Compound  Case  Theory  Remark  Result
process Br₂ + GeH₂(GeH₃)₂ → HBr + GeHBr(GeH₃)₂ in the aqueous phase  un-ionized molecules at 1 M in pure water, without explicit solvation  ωB97M-V/SMD//B3LYP-D4  checked against only a few measurements  free energy of reaction ΔGr (T = 25 °C) -190.9 kJ/mol; electronic energy of reaction -194.0 kJ/mol
reaction H₃PO₄ + Ge(OH)₃(OGeH₃) → P(O)(OH)₂(OGe(OH)₃) + GeH₃(OH) in aqueous solution  un-ionized molecules at 1 M in pure water, without explicit solvation  ωB97M-V/SMD//B3LYP-D4  checked against only a few measurements  free energy of reaction ΔGr (T = 25 °C) 4.8 kJ/mol; electronic energy of reaction -1.9 kJ/mol
aqueous reaction Si(CH3)3(NHSi(NH2)3) + H3PO4 → Si(CH3)3(NH2) + Si(NH2)3(OP(O)(OH)2)  un-ionized molecules at 1 M in pure water, without explicit solvation  ωB97M-V/SMD//B3LYP-D4  checked against only a few measurements  free energy of reaction ΔGr (T = 25 °C) -76.6 kJ/mol; electronic energy of reaction -83.3 kJ/mol
aqueous reaction CH3C(O)OOH + H16GeSi9 (SMILES [SiH2]1[SiH]2[SiH2][SiH]3[SiH2][SiH]1[SiH2][GeH]([SiH2]2)[SiH2]3) → CH3COOH + H16GeOSi9 (SMILES [O]1[SiH2][SiH]2[SiH2][SiH]3[SiH2][SiH]([SiH2]2)[SiH2][GeH]1[SiH2]3)  un-ionized molecules at 1 M in pure water, without explicit solvation  ωB97M-V/C-PCM//B3LYP-D4  checked against only a few measurements  free energy of reaction ΔGr (T = 25 °C) -394.5 kJ/mol